Simulation summary

TaW₃ (space group R3̄m); EAM (force field); elastic tensor component C44 125.7 GPa; ν_VRH 0.297; polycrystalline longitudinal sound velocity 4.932 km/s; polycrystalline shear wave velocity 2.650 km/s; Debye temperature derived from elastic moduli 347.6 K
MnFeP₂S₆ (space group C2), two-dimensional structure, number of layers: 1; DFT (LDA); density of states within about 0.2 eV of the Fermi energy 0.884 states/eV per atom; DOS spin polarization near EF -12.90 %; largest local spin magnetic moment μ_spin 3.821 μ_B
Hf₃ZrO₈ (space group Pmm2), neutral Zr interstitial (Zrᵢ), relative to the pure elements, supercell of 24 atoms; MACE-MPA-0 (machine-learned potential); E_f 4.91 eV
tetragonal BiOI, two-dimensional structure, number of layers: 1; PBE+D3(BJ); ionization energy 6.26 eV
Zn₂SnSiO₆ (space group R3); DFT-PBEsol; compression modulus 166 GPa
Fe₂CoPd(110) surface (space group P4/mmm), slab thickness = 7.6 Å; DFT-PBEsol; surface energy γ 2.37 J/m2
FeNiB₂(010) surface (space group Pmc2₁), slab thickness = 3.9 Å; DFT-r2SCAN (remark: doubtful); electron work function 5.32 eV
C15 CaPd₂ (space group Fd3̄m), Ni atom occupying a Pd lattice site (Ni_Pd), on 1 of 16 sublattice sites; DFT-PBEsol; density of states within about 0.4 eV of the Fermi energy 0.541 states/eV per atom
TiSn₂S₆ (space group C2/m); r2SCAN+D3(BJ); heat of formation -0.86 eV per atom
In₂GaAlO₆ (space group Cm); LAK (remark: doubtful: it includes the strain energy of another functional's geometry); excess enthalpy over a mechanical mixture of Cm Ga₃AlO₆ and Cm In₃AlO₆ 23.51 meV atom⁻¹
BaPtSi₃(100) surface (space group I4mm), slab thickness = 8.8 Å; DFT-PBEsol; electron work function 3.76 eV
Ge5HfN8 (space group I-4), Al substituting for Ge (site 2 of 2), 1 in 10; DFT-PBEsol; calculated ε(lowest unoccupied) − ε(highest occupied) 0.000 eV